First-principles data

clean W(110), reaction C3H7O* → C3H7* + O* at a full inhibitor layer of isopropanol (bound by iPrOH → C3H7O* + ½ H2; 4.0 per nm²), 1.48 nm² cell
functional: transition-state theory on optB88-vdW//r²SCAN+rVV10
remark: r2SCAN+rVV10 missed its lab check on layers' densities and losses; a higher saddle may lie on the way; an unconfirmed saddle; an upper limit; its electronic state is in doubt; the loss may only thin the layer; the product can fall back, so it assumes a further step that takes 1 s; the products may lie far above their lowest places; with estimated vibrations
log₁₀ of the net reaction rate per surface site (s⁻¹) at 150 °C, side reactions ignored: 5.4
log₁₀ of the net reaction rate per surface site (s⁻¹) at 250 °C, side reactions ignored: 5.8
log₁₀ of the net reaction rate per surface site (s⁻¹) at 350 °C, side reactions ignored: 4.9
log₁₀ of the net reaction rate per surface site (s⁻¹) at 450 °C, side reactions ignored: 4.2

clean (100)-oriented TiN surface, MoO2Cl2 adsorbed on a full inhibitor layer of octylphosphonic acid (bound by OctPO3H2 → PC8H18O3* + ½ H2; 5.0 per nm²), less one molecule per cell,, 1.78 nm² cell, gas at 10 Pa
functional: transition-state theory on optB88-vdW//r²SCAN+rVV10
remark: not checked against measurements; its electronic state is in doubt; with estimated vibrations
log10 of the equilibrium fractional coverage by the intact molecule at 400 °C, ignoring reactions: -5.8

clean Rh(111), tricarbonyl(trimethylenemethane)ruthenium adsorbed, 0.99 nm² cell
functional: r²SCAN+rVV10
remark: r2SCAN+rVV10's magnetism here may be an artefact
difference in cell dipole moment, after minus before adsorption (positive if its positive end points outward): 0.28 e Å
Δφ on adsorption: -0.53 eV
zero-point energy correction to the adsorption energy: 0.02 eV
harmonic adsorption entropy at 250 °C and 1 bar: -217 J/(mol K)

pristine cubic TaN(100), distorted, reaction SiMe3(NMe2) → SiMe3* + NMe2* (SiMe3(NMe2) = (dimethylamino)trimethylsilane), 1.54 nm² cell
functional: RPBE//r²SCAN+rVV10
remark: not checked against measurements; a structure isn't fully relaxed; its electronic state is in doubt; the ideal slab's distortion is peculiar to this cell
energy of the adsorbed products relative to the separated reactants: 0.70 eV

amorphous HfO2 with 6.7 OH per 100 Å² of surface, reaction O-H* + Y(MeCp)3 → O-Y(MeCp)2* + MeCpH (Y(MeCp)3 = tris(methylcyclopentadienyl)yttrium) at a full inhibitor layer of (dimethylamino)trimethylsilane (bound by SiMe3(NMe2) + H* → SiC3H9* + C2H7N; 2.5 per nm²), less one molecule per cell,, 1.19 nm² cell
functional: optB88-vdW//r²SCAN+rVV10
remark: not checked against measurements; one patch of a glass that a learned potential made
apparent barrier (transition state vs. separated reactants): -0.13 eV
activation barrier from the adsorbed state: 1.22 eV
shift of the transition-state energy by the inhibitor, inhibited less uninhibited surface, each at its best site: 1.00 eV
energy of the adsorbed products relative to the separated reactants: -0.75 eV
reaction energy including product desorption, relative to the separated reactants: -1.13 eV

model of the native oxide film on cobalt, wurtzite CoO(0001) with bridging OH at a surface density of 5.7 nm⁻², reaction Ru(tmm)(CO)3 → Ru(tmm)(CO)2* + CO (Ru(tmm)(CO)3 = tricarbonyl(trimethylenemethane)ruthenium) at a full inhibitor layer of butanethiol (bound by BuSH + OH* → C4H9S* + H2O; 5.7 per nm²), less one molecule per cell,, 1.40 nm² cell
functional: r²SCAN+rVV10
transition-state Ru–O distance (reacting atoms): 2.47 angstrom
transition-state Ru–C distance (reacting atoms): 2.76 angstrom

hydroxylated w-ZnO(0001) with 5.6 bridging OH nm⁻², reaction [C6H5N]H* + Ru(EtCp)2 → [C6H5N]Ru(EtCp)* + EtCpH (Ru(EtCp)2 = bis(ethylcyclopentadienyl)ruthenium) at a full inhibitor layer of aniline (bound by aniline + OH* → C6H6N* + H2O; 4.9 per nm²), less one molecule per cell,, 1.44 nm² cell, gas at 10 Pa
functional: transition-state theory on rev-vdW-DF2//r²SCAN+rVV10
remark: not checked against measurements; from a constrained structure, not a true saddle; the polar slab has an unscreened field; with estimated vibrations
log10 of the rate constant from the adsorbed state in s⁻¹ at 250 °C: -46.7

O-MoOF3* product of O-H* + MoOF4 → O-MoOF3* + HF on hydroxylated monoclinic ZrO2(-111) with 4.5 bridging OH/nm², reaction MoOF3* + H2 → MoHOF2* + HF, 1.33 nm² cell
functional: optB88-vdW//r²SCAN+rVV10
remark: not checked against measurements; the saddle may be that of another motion
apparent barrier (transition state vs. separated reactants): 1.19 eV

amorphous Al2O3 with 7.2 OH per 100 Å² of surface, reaction O-[C4H12NSi]* + WCl5 → O-WCl4* + [C4H12NSi]Cl at a full inhibitor layer of bis(dimethylamino)dimethylsilane (bound by SiMe2(NMe2)2 + H* → SiC4H12N* + C2H7N; 1.8 per nm²), 1.11 nm² cell, gas at 10 Pa
functional: transition-state theory on HSE06-D3(BJ)//r²SCAN+rVV10
remark: not checked against measurements; from a constrained structure, not a true saddle; one patch of a glass that a learned potential made; the slab has a lower form; the true top may be higher; with estimated vibrations
log10 of the reaction probability per surface collision at 400 °C: -0.8

amorphous Ta2O5 surface with an OH density of 4.7 nm⁻² and chemisorbed O-Ru(EtCp)* formed when Ru(EtCp)(dmpd) reacts at O-H* and releases Hdmpd, H2 adsorbed, 1.27 nm² cell, gas at 10 Pa
functional: transition-state theory on r²SCAN+rVV10
remark: not checked against measurements; a bond of the adsorbed molecule is much longer than in the gas; one patch of a glass that a learned potential made; the precursor's own reaction is doubtful; the slab has a lower form
log10 of the equilibrium fractional coverage by the intact molecule at 250 °C, ignoring reactions: -6.2

clean (001) surface of C54-TiSi2, reaction C2H5O* → C2H5* + O* at a full inhibitor layer of ethanol (bound by EtOH → C2H5O* + H*; 5.1 per nm²), 1.57 nm² cell
functional: optB88-vdW//r²SCAN+rVV10
remark: r2SCAN+rVV10 missed its lab check on layers' densities and losses; a lower path may exist; other bonds change too; the slab has a lower form
activation barrier: 1.64 eV

amorphous Si3N4 with surface densities of 4.3 NH2 and 4.3 NH per nm², tetrakis(dimethylamido)hafnium adsorbed on a full inhibitor layer of pinacolborane (bound by HBpin + H* → BC6H12O2* + H2; 1.7 per nm²), 1.16 nm² cell
functional: transition-state theory on HSE06-D3(BJ)//r²SCAN+rVV10
remark: not checked against measurements; one patch of a glass that a learned potential made; the slab has a lower form; with estimated vibrations
activation energy for molecular desorption from the Arrhenius equation at 250 °C: 0.78 eV
log10(k_des/s⁻¹) for molecular desorption at 150 °C: 9.8
log10(k_des/s⁻¹) for molecular desorption at 250 °C: 11.6
log10(k_des/s⁻¹) for molecular desorption at 350 °C: 12.8

amorphous SiO2 with 4.1 OH per 100 Å² of surface, tricarbonyl(trimethylenemethane)ruthenium adsorbed on a full inhibitor layer of (dimethylamino)dimethyl(3,3,3-trifluoropropyl)silane (bound by SiMe2(C2H4CF3)(NMe2) + H* → SiC5H10F3* + C2H7N; 2.1 per nm²), 1.45 nm² cell
functional: ωB97M-V//r²SCAN+rVV10
remark: not checked against measurements; one patch of a glass that a learned potential made; the slab has a lower form
adsorption energy for molecular (undissociated) adsorption, negative if favorable: -0.65 eV

clean Co(0001), reaction Ru(EtCp)2 → Ru(EtCp)* + EtCp* (Ru(EtCp)2 = bis(ethylcyclopentadienyl)ruthenium) at a full inhibitor layer of trimethoxy(propyl)silane (bound by Si(nPr)(OMe)3 → SiC6H15O3* + ½ H2; 1.4 per nm²), 1.47 nm² cell
functional: rev-vdW-DF2//r²SCAN+rVV10
remark: not checked against measurements; from a constrained structure, not a true saddle
apparent barrier (transition state vs. separated reactants): 0.27 eV
activation barrier from the adsorbed state: 1.05 eV
shift of the transition-state energy by the inhibitor, inhibited less uninhibited surface, each at its best site: 0.66 eV

clean Cu(111), reaction Ru(PhEt)(Et-chd) → Ru(PhEt)* + Et-chd* (Ru(PhEt)(Et-chd) = (1-ethyl-1,4-cyclohexadiene)(ethylbenzene)ruthenium) at a full inhibitor layer of acetic acid (bound by AcOH → C2H3O2* + ½ H2; 6.7 per nm²), less one molecule per cell,, 1.48 nm² cell
functional: rev-vdW-DF2//r²SCAN+rVV10
remark: not checked against measurements; a surface atom is drawn up, over an unknown barrier; from a constrained structure, not a true saddle; the inhibitors move aside, over an unknown barrier
apparent barrier (transition state vs. separated reactants): 2.61 eV
activation barrier from the adsorbed state: 3.19 eV
shift of the transition-state energy by the inhibitor, inhibited less uninhibited surface, each at its best site: 2.40 eV

bare Mo(110), reaction Ru(cymene)(chd) → Ru(cymene)* + chd* (Ru(cymene)(chd) = (1,3-cyclohexadiene)(p-cymene)ruthenium), 1.12 nm² cell
functional: optB88-vdW//r²SCAN+rVV10
remark: r2SCAN+rVV10 missed its lab check on barriers; a higher saddle may lie on the way; crowded by its periodic images
apparent barrier (transition state vs. separated reactants): -2.62 eV